DFT results

compound	space group	case	functional	remark	result
clean MgO(100) surface	-	N atom (bonded to 2 C and Zr, and to Mg of the surface; N-C 1.46 Å, N-Zr 2.17 Å, N-surface Mg 2.29 Å; one of 2 alike) of intact adsorbed Zr(NMe2)4, adsorbate coverage of 0.71 per nm²	HSE06 ΔSCF on r²SCAN+rVV10 geometries	not checked against measurements	N 1s XPS chemical shift referenced to nitrogen bonded to 2 C and Zr in gaseous tetrakis(dimethylamido)zirconium(IV) -0.52 eV
reaction in water in which ClO⁻ oxidizes the Si-H bond of SiH(GeH3)2-H (a molecular model of SiGe)	-	reactants plus 3 explicit H2O, etchant conc. 1 M, multistep oxidative route	r²SCAN-D4/SMD//B3LYP-D4	this method missed its lab check; only the oxidant's O transfer was searched, and its Cl transfer may be much faster	free energy of activation ΔG_act (25 °C, max. rise from reactants or any prior minimum) 46.0 kJ/mol; base-10 logarithm of the per-bond Eyring rate in s⁻¹ at 25 °C and an etchant concentration of 1 mol L⁻¹ 4.7
amorphous In-Ga-Zn-O (In:Ga:Zn = 1:1:4)	-	Zn atom (neighbours O at 1.90 and 1.92 Å; H at 1.60 Å; nearest metal Zn at 2.98 Å; 1.6 Å from the defect) at an O vacancy with one H 3.0 Å away (charge -1; as H on metal; the missing O was bonded to 1 In and 2 Zn; the metals nearest to the vacant site are In at 1.5 Å, Zn at 1.7 Å, Zn at 2.6 Å, Ga at 3.1 Å and Zn at 3.1 Å)	HSE06 ΔSCF on r²SCAN geometries	not checked against measurements; a learned potential made the glass; metals trap two of the electrons, and in HSE06 such forms are almost never as stable as charge +1; without the cell's charged background, about 0.2 eV higher per unit of positive charge	Zn 2p core-level shift (CLS) from the mean Zn binding energy in the pristine film 0.37 eV
PtAl2	Fm-3m, no. 225	vacancy-mediated tantalum diffusion, on the Al sublattice, in a pair with one Al vacancy	RPBE on r²SCAN geometries	the same calculation in r2SCAN missed its lab check	activation energy for diffusion with a frozen-in vacancy concentration 1.21 eV
wurtzite AlN	P63mc, no. 186	pair made of the hydrogen interstitial and an aluminum-site vacancy, charge -1, C1 but nearly Cs symmetry, atom: the defect's H, with 1 N as neighbours	DFT-r2SCAN	-	largest eigenvalue of the on-site force-constant matrix (all other atoms held fixed) 37.2 eV/Å²; second-largest eigenvalue of the single-atom Hessian (all other atoms frozen) 3.59 eV/Å²; on-site force constant along the softest direction (all other atoms fixed) 3.00 eV/Å²; harmonic ZPE(H) − ZPE(D) 89 meV
amorphous In-Ga-Zn-O (In:Ga:Zn = 2:3:1)	-	In atom (neighbours O at 2.07, 2.09, 2.13, 2.15 and 2.26 Å; nearest metal Zn at 3.16 Å; 4.34 Å from the defect) at an O vacancy holding one H (charge 0; as H on metal; the missing O was bonded to 2 In and 2 Ga; nearest metals Ga at 2.0 Å, In at 2.1 Å, Ga at 2.2 Å, In at 2.2 Å and Zn at 3.4 Å)	DFT-r2SCAN	not checked against measurements; a learned potential made the glass; it may ionize in a larger cell; this method's Ga and In couplings were 30 to 70% too small in two measured radicals; the isotropic part lacks core polarization; this form is never the stable one in HSE06	isotropic hyperfine parameter a for In-115 200 MHz; ¹¹⁵In hyperfine interaction along the principal axis of weakest coupling 199 MHz; ¹¹⁵In hyperfine coupling tensor principal component (intermediate in magnitude) 200 MHz; ¹¹⁵In hyperfine interaction along the principal axis of strongest coupling 202 MHz
rhombohedral LaAlO3	R-3c, no. 167	migration of the silicon interstitial, path: the lowest for long-range travel, charge +4	DFT-HSE06	rough, as the host's stress is far from linear; depends on the cell's size; a rival form or path lies close; not checked against measurements	migration volume (positive if pressure raises the barrier) 5.7 Å^3; strain derivative of the migration barrier for biaxial strain in the (001) plane (tensile positive) 93 meV/%; minimum strain derivative of the migration barrier over orientations, uniaxial stress along [100] (tensile strain positive) -88 meV/%; largest (most positive) strain coefficient of the migration energy among orientations, under uniaxial tension along [100] 102 meV/%
wurtzite GaN	P63mc	Co on Ga's site, charge +1, spin 5/2, about C3v symmetry, nucleus: Ga with 4 N at 1.93 to 1.99 Å, 3.19 Å from the atom with the most spin, mean of 3 alike	PBEsol on HSE06 geometries	the isotropic part lacks core polarization	isotropic hf interaction constant a of ⁶⁹Ga -1.53 MHz; b(⁶⁹Ga) (axial hf term, A∥ = a + 2b) 2.05 MHz
decomposition of HCHO* into HCO* and H* over Si/Ti-terminated TiSi2(131) in the C54 phase (lattice constants ordered a < b < c)	-	-	rev-vdW-DF2	this method missed its lab check	activation energy from the adsorbed reactant 0.78 eV; apparent activation energy relative to the gas-phase reactant -1.52 eV
bilayer of BiTeI (Te-Bi-I from the bottom) midway between AbC AcB and AbC BaC stacking	-	stacking listed bottom to top, anions in uppercase	DFT (LDA)	not checked against measurements	total energy relative to the AbC AcB stacking 22.05 meV per unit cell; interlayer spacing d (between the facing atomic planes) 3.190 Å; electrostatic potential of the top vacuum region relative to the bottom one -632.3 mV
rutile SnO2	-	manganese-for-tin substitution, charge +1, spin 2, about C2v symmetry, nucleus: O with 1 Mn at 1.92 Å and 2 Sn at 2.09 to 2.11 Å, 1.92 Å from the atom with the most spin, mean of 4 alike	DFT-HSE06	-	¹⁷O principal hyperfine coupling constant (smallest in magnitude) -0.26 MHz; ¹⁷O principal hyperfine coupling constant (middle by magnitude) 5.51 MHz; largest-magnitude principal value of the ¹⁷O hyperfine tensor -8.75 MHz; core-polarization contribution to the ¹⁷O isotropic hyperfine coupling constant 0.81 MHz
ferroelectric orthorhombic HfO2	-	pair made of a lanthanum-for-hafnium substitution and a carbon-for-oxygen substitution, lowest-energy configuration for each charge state	DFT-r2SCAN	not checked against measurements	trap level E_t − E_v (+/0) 2.29 eV; rate of change with pressure of E_T − E_V for the (+1/0) level 3 meV/GPa; pressure coefficient of the depth of the (+1/0) charge transition level below the conduction band edge 8 meV/GPa
TiN(111), with a full layer of NH in the places of the next N	-	F atom (bonded to Hf; accepting an H bond from N; one of 4 alike) of intact adsorbed HfF4, coverage 1.08 per nm²	RPBE ΔSCF on r²SCAN+rVV10 geometries	not checked against measurements; an idealized termination	F 1s binding energy shift relative to F bonded to Hf in gas-phase HfF4 (work function of the adsorbate-free surface added) -6.42 eV
α-Al2O3	R-3c	Ca on Al's site next to Cl on O's site, charge +2, spin 1, about C1 symmetry, nucleus: O with 4 Al at 1.88 to 2.11 Å and 1 O at 2.13 Å, 7.16 Å from the atom with the most spin	r²SCAN on HSE06 geometries	in a test radical the isotropic part was over 25% off the all-electron value	¹⁷O A_iso -38.3 MHz; ¹⁷O anisotropic HFCC A_aniso (A∥ = A_iso + 2A_aniso) -35.6 MHz
Pt(111) clean surface	-	reaction N2H4 → NH2* + NH2* (dissociative adsorption), in-plane supercell area 1.07 nm²	r²SCAN+rVV10	not checked against measurements; a structure isn't fully relaxed; its electronic state is in doubt	product energy referenced to the separated reactants -1.32 eV
LaF3(0001) slab	-	ligand transfer F* + B(NMe2)3 → NMe2* + BF(NMe2)2, which hands NMe2 to a top La atom (originally bonded to 9 F), 1.33 nm² slab cell	HSE06-D3(BJ)//r²SCAN+rVV10	r2SCAN+rVV10 missed its lab check on barriers; a higher saddle may lie on the way; a lower path may exist; other bonds change too	intrinsic activation energy (relative to the adsorbed reactant) 1.82 eV; transition state energy with respect to the separated reactants 0.85 eV; reverse reaction barrier with the products still adsorbed 0.29 eV; overall activation barrier including product desorption (maximum energy increase from any state to a subsequent one) 2.07 eV